DFT results

Q: What does r2SCAN+rVV10 give for a C atom (bonded to 3 H and N; one of 8 alike) of intact adsorbed Mo(NMe2)4 on non-crystalline Si₃N₄ functionalized with NH₂ at 4.3 groups/nm² and NH at 4.3 groups/nm² (coverage 0.86 per nm²) (remark: one small patch, and a learned potential made the glass; the surface is metastable, as it has a lower form; partly dissociated, with a bond stretched by over 18%; a bond of the surface opens)?
A: The C–H bond length is 1.09 Å, the C–N bond length is 1.48 Å and the height h above the top non-H atom of the adsorbate-free slab is 0.8 Å.

Q: What does r2SCAN+rVV10 give for a C atom (bonded to H and 2 C; one of 3 alike) of intact adsorbed pyridine on bare a-InGaZnO₄ (coverage 0.86 per nm²) (remark: one small patch, and a learned potential made the glass)?
A: The C–H bond length is 1.08 Å, the shortest C–C bond length is 1.38 Å, the maximum C–C bond length is 1.39 Å and the height h above the top non-H atom of the adsorbate-free slab is 2.4 Å.

Task: estimate the r2SCAN+rVV10 result for a C atom (in C3H7AlO; bonded to 3 H and C; one of 2 alike) of the adsorbed product of the step O-AlMe(OiPr)* + H → O-Al(OiPr)* + CH4 (earlier: AlMe2(OiPr) monomer binds at O-H and loses Me as CH4) on α-cristobalite SiO2(101) with 4.9 single silanols per nm² (coverage 0.61 per nm²) (remark: the product may have lower forms).
Answer: C–H bond length 1.09 Å, carbon–carbon bond length 1.52 Å and height h above the top non-H atom of the adsorbate-free slab 1.4 Å

Q: What does r2SCAN+rVV10 give for a C atom (bonded to 3 H and Si; C-Si 1.85 Å; one of 2 alike) of intact adsorbed SiMe3(OMe) on clean α-Al₂O₃(0001) slab (coverage 0.73 per nm²) (remark: at best metastable, as a reacted form is lower)?
A: The C–H bond length is 1.09 Å and the height h above the top non-H atom of the adsorbate-free slab is 3.0 Å.

Q: What does r2SCAN+rVV10 give for a C atom (bonded to H and 2 C, and to Ta of the surface; C-C 1.40 to 1.43 Å, C-surface Ta 2.74 Å) of intact adsorbed aniline on bare cubic TaN(100), distorted (coverage 0.65 per nm²) (remark: the thin slab distorts; the surface is metastable, as it has a lower form)?
A: The C–H bond length is 1.09 Å and the height h above the top non-H atom of the adsorbate-free slab is 1.8 Å.

Q: What does r2SCAN+rVV10 give for a C atom (in CH3; bonded to 3 H, and to Si of the surface) of reacted Pt(MeCp)Me3 (split into C8H13Pt (on Si) and CH3 (on Si)) on p(2×2) asymmetric-dimer reconstruction of clean Si(100) (coverage 0.85 per nm²) (remark: other products may be lower)?
A: The C–H bond length is 1.09 Å, the d(C–Si_surf) is 1.90 Å and the height h above the top non-H atom of the adsorbate-free slab is 1.4 Å.

Q: What does r2SCAN+rVV10 give for a C atom (in C4H10AlO; bonded to 3 H and Al) of reacted AlMe2(OiPr) (split into C4H10AlO (on Co and Si) and CH3 (on Si)) on clean CoSi₂(111) surface with Si–Co–Si trilayer termination (coverage 0.91 per nm²) (remark: other products may be lower)?
A: The C–H bond length is 1.09 Å, the C–Al bond length is 1.94 Å and the height h above the top non-H atom of the adsorbate-free slab is 3.5 Å.

Q: What does r2SCAN+rVV10 give for a C atom (bonded to H and 2 C, and to Ru of the surface; one of 5 alike) of intact adsorbed benzaldehyde on clean Ru(0001) (coverage 0.99 per nm²)?
A: The C–H bond length is 1.09 Å, the shortest C–C bond length is 1.42 Å, the maximum C–C bond length is 1.46 Å, the d(C–Ru_surf) is 2.22 Å and the height h above the top non-H atom of the adsorbate-free slab is 2.2 Å.